Computed values

Crystal  Symmetry  System  Theory  Ionisation energy [eV]
CsHSe  -  (100)-oriented film, slab thickness of about 10 Å, indexed in the ordered cell, Cs atoms nearest the surface replaced with Tl  PBEsol  4.83
SrSiAs2  -  (110) film, about 10 Å thick (on the ordered crystal's own axes), with Bi for the outermost As  PBEsol  4.37
Ge2O3  R-3, No. 148  atomically thin sheet, layer count 2  r2SCAN+rVV10  5.99
Pb2SnSSe2(100) surface  Imm2, No. 44  film thickness 8.5 Å  HSEsol  4.84
In2AlN2As(100) surface  Imm2, No. 44  film thickness 7.3 Å  rev-vdW-DF2  5.37
Li5CuO4  -  (100)-oriented film, thickness t ≈ 10 Å (ordered-cell indices)  rev-vdW-DF2  4.50
CsPbTlBr6(11-20) surface  P312, No. 149  film thickness 7.5 Å  PBEsol  6.61
ordered PbSe0.8Te0.2(110) surface  I4/mmm, No. 139  film thickness 12.4 Å  LDA  4.76